MnCr2TeO8 [Cmmm, orthorhombic], (100)-oriented surface, 9.5 Å film
functional: HSE
remark: not the ground state
highest spin moment of any atom: 2.802 Bohr magnetons

KAgReBr6 [P312, trigonal]
functional: TM
highest spin moment of any atom: 2.310 Bohr magnetons

Ti4CSb2, (001) thin film, about 14 Å thick (on the ordered crystal's own axes), with V for the outermost Ti
functional: GGA-PBEsol
remark: doubtful
highest spin moment of any atom: 1.331 Bohr magnetons

CmO2 [Fm-3m], (311) surface, 9.7 Å film
functional: PBEsol+SOC
highest spin moment of any atom: 5.818 Bohr magnetons
largest orbital moment magnitude on any atom: 0.578 Bohr magnetons

CdMn2Br6 [P-31m, trigonal], 2D sheet, 2 layers
functional: DFT-LDA
highest spin moment of any atom: 4.271 Bohr magnetons

TiVO4 [P2_1/m, monoclinic], (010)-oriented surface, 7.3 Å film
functional: HSE
highest spin moment of any atom: 1.510 Bohr magnetons

CrRh2Se4 [P-1]
functional: HISS
highest spin moment of any atom: 3.604 Bohr magnetons

CuB2C8N8 [C2/m], sheet, 1 layer
functional: HSE06+D3
highest spin moment of any atom: 0.793 Bohr magnetons